First-principles data

According to r²SCAN, ordered Zn₀.₂₅Cd₀.₇₅Se in P4̄3m has an average κL at 300 K of 5.729 W/m-K and an average lattice thermal conductivity of the isotopically pure crystal at 300 K of 5.847 W/m-K.